Calculated properties

compound, symmetry, method, result
RhBa₆P₂I₃, C2/m, r2SCAN+rVV10, mean Bader basin volume (Ba) 29.9 Å³; mean Bader basin volume (Rh) 39.4 Å³; mean Bader basin volume (P) 42.9 Å³; mean Bader basin volume (I) 53.5 Å³
TiAgO₃, P1̄, DFT-r2SCAN, gap slope with pressure -27.2 meV/GPa; calculated gap slope with log volume 2.64 eV; calculated least direct gap slope with log volume 1.93 eV; log moment slope with log volume 0.37; hydrostatic bulk modulus 96.8 GPa
Rb₂O₂F₂, P2₁/c, DFT-HSE06, calculated least direct gap 3.61 eV
LaW4O12, Im-3m, r2SCAN+U, nearest neighbours (W–O) 1.93 Å; nearest neighbours (La–O) 2.67 Å